First-principles data

When R-3c Al2O3(0001) with a Fm-3m PbF2(111) overlayer is calculated with r2SCAN+rVV10 with HSE06 band edges, the valence band offset ΔE_v (positive if lower in Al2O3) is -0.300 eV and the conduction band offset ΔE_c (positive if lower in Al2O3) is -3.07 eV.

When F-43m GaP(110) with a P42/mnm MgF2(100) overlayer is calculated with r2SCAN+rVV10 with HSE06 band edges, the valence band offset ΔE_v (positive if lower in GaP) is -6.07 eV and the conduction band offset ΔE_c (positive if lower in GaP) is 1.35 eV.

We ran r2SCAN+rVV10 with HSE06 band edges on R-3 SbI3(0001) with a P-3m1 SnS2(0001) overlayer and found that its valence band offset ΔE_v (positive if lower in SbI3) is -1.08 eV and its conduction band offset ΔE_c (positive if lower in SbI3) is -0.983 eV.

We ran r2SCAN+rVV10 with HSE06 band edges on P3221 SiO2(10-10) on F-43m SiC(110) and found that its valence band offset ΔE_v (positive if lower in SiC) is -2.60 eV and its conduction band offset ΔE_c (positive if lower in SiC) is 3.04 eV. Measurements on the interface of SiO2 with SiC (3C) find a conduction band offset of 3.6 eV (SiO2's edge is the higher). Measurements on the interface of SiO2 with SiC (6H) find a valence band offset of 2.9 eV (SiC's edge is the higher).

When F-43m SiGe(110) on P4mm PbTiO3(100) is calculated with r2SCAN+rVV10 with HSE06 band edges, the valence band offset ΔE_v (positive if lower in PbTiO3) is 2.23 eV and the conduction band offset ΔE_c (positive if lower in PbTiO3) is 0.379 eV.

When Fm-3m NdN(100) with a F-43m InP(100) overlayer is calculated with r2SCAN+rVV10 with HSE06 band edges (remark: 4f levels left out), the valence band offset ΔE_v (positive if lower in NdN) is -0.0572 eV and the conduction band offset ΔE_c (positive if lower in NdN) is 0.829 eV.

We ran r2SCAN+rVV10 with HSE06 band edges on R3m BaTiO3(11-20) with a Fm-3m LiBr(110) overlayer, coincidence cell 2 and found that its valence band offset ΔE_v (positive if lower in BaTiO3) is -0.503 eV and its conduction band offset ΔE_c (positive if lower in BaTiO3) is 1.96 eV.

We ran r2SCAN+rVV10 with HSE06 band edges on F-43m SiGe(110) with a Fm-3m SrCl2(110) overlayer and found that its valence band offset ΔE_v (positive if lower in SiGe) is -3.85 eV and its conduction band offset ΔE_c (positive if lower in SiGe) is 1.79 eV.

We ran r2SCAN+rVV10 with HSE06 band edges on P63mc ZnS(0001)B with a F-43m AlP(111)A overlayer and found that its valence band offset ΔE_v (positive if lower in ZnS) is 0.338 eV and its conduction band offset ΔE_c (positive if lower in ZnS) is -0.838 eV.

When I-42d CdSiAs2(110) with an I-42d CdGeAs2(110) overlayer is calculated with r2SCAN+rVV10 with HSE06 band edges, the valence band offset ΔE_v (positive if lower in CdSiAs2) is 0.270 eV and the conduction band offset ΔE_c (positive if lower in CdSiAs2) is -0.729 eV.

We ran r2SCAN+rVV10 with HSE06 band edges on I4/mmm CaO2(001) with a Fm-3m CaO(100) overlayer, coincidence cell 2 and found that its valence band offset ΔE_v (positive if lower in CaO2) is 1.24 eV and its conduction band offset ΔE_c (positive if lower in CaO2) is 1.44 eV.

When I-42d CuGaSe2(101) with a F-43m CdS(110) overlayer is calculated with r2SCAN+rVV10 with HSE06 band edges, the valence band offset ΔE_v (positive if lower in CuGaSe2) is -0.816 eV and the conduction band offset ΔE_c (positive if lower in CuGaSe2) is -0.0697 eV. Experimentally, the interface of CdS with CuGaSe2 has a valence band offset of 0.9 eV (in size, core-level XPS).

We ran r2SCAN+rVV10 with HSE06 band edges on I41/a CaWO4(001) on I41/a SrMoO4(001) and found that its valence band offset ΔE_v (positive if lower in SrMoO4) is 0.0114 eV and its conduction band offset ΔE_c (positive if lower in SrMoO4) is 0.410 eV.

When I-42d CuInTe2(001) with a F-43m CdTe(100) overlayer, coincidence cell 2 is calculated with r2SCAN+rVV10 with HSE06 band edges, the valence band offset ΔE_v (positive if lower in CuInTe2) is -0.567 eV and the conduction band offset ΔE_c (positive if lower in CuInTe2) is -0.107 eV.

We ran r2SCAN+rVV10 with HSE06 band edges on Fm-3m BaSe(100) with an I-42d ZnSnP2(110) overlayer and found that its valence band offset ΔE_v (positive if lower in BaSe) is 0.817 eV and its conduction band offset ΔE_c (positive if lower in BaSe) is -0.133 eV.

When Pcca BiGaO3(001) with a P21/c TaON(100) overlayer is calculated with r2SCAN+rVV10 with HSE06 band edges, the valence band offset ΔE_v (positive if lower in BiGaO3) is -0.490 eV and the conduction band offset ΔE_c (positive if lower in BiGaO3) is -0.354 eV.

When P42/nmc HfO2(001) with a Fm-3m LiF(100) overlayer is calculated with r2SCAN+rVV10 with HSE06 band edges, the valence band offset ΔE_v (positive if lower in HfO2) is -2.08 eV and the conduction band offset ΔE_c (positive if lower in HfO2) is 3.47 eV.

We ran r2SCAN+rVV10 with HSE06 band edges on Pa-3 RuS2(100) with an I41/amd TiO2(112) overlayer and found that its valence band offset ΔE_v (positive if lower in RuS2) is -2.23 eV and its conduction band offset ΔE_c (positive if lower in RuS2) is -0.390 eV.

When F-43m TbNiSb(110) with a Fm-3m LiCl(100) overlayer is calculated with r2SCAN+rVV10 with HSE06 band edges (remark: 4f levels left out), the valence band offset ΔE_v (positive if lower in TbNiSb) is -4.82 eV and the conduction band offset ΔE_c (positive if lower in TbNiSb) is 2.62 eV.

When Cmc21 Bi2SiO5(110) with a Fm-3m KF(100) overlayer, coincidence cell 2 is calculated with r2SCAN+rVV10 with HSE06 band edges, the valence band offset ΔE_v (positive if lower in Bi2SiO5) is -2.47 eV and the conduction band offset ΔE_c (positive if lower in Bi2SiO5) is 2.20 eV.

We ran r2SCAN+rVV10 with HSE06 band edges on Fm-3m CaS(100) on P41212 MgAs4(101) and found that its valence band offset ΔE_v (positive if lower in MgAs4) is -1.73 eV and its conduction band offset ΔE_c (positive if lower in MgAs4) is 0.259 eV.

When P43212 ZnP2(001) with a F-43m ZnS(110) overlayer is calculated with r2SCAN+rVV10 with HSE06 band edges, the valence band offset ΔE_v (positive if lower in ZnP2) is -0.964 eV and the conduction band offset ΔE_c (positive if lower in ZnP2) is 0.315 eV.

We ran r2SCAN+rVV10 with HSE06 band edges on F-43m AlAs(110) with a P63mc ZnO(11-20) overlayer and found that its valence band offset ΔE_v (positive if lower in AlAs) is -1.81 eV and its conduction band offset ΔE_c (positive if lower in AlAs) is -1.27 eV.

We ran r2SCAN+rVV10 with HSE06 band edges on Pa-3 MgSe2(100) with a P-6m2 GaSe(0001) overlayer and found that its valence band offset ΔE_v (positive if lower in MgSe2) is 0.379 eV and its conduction band offset ΔE_c (positive if lower in MgSe2) is -0.506 eV.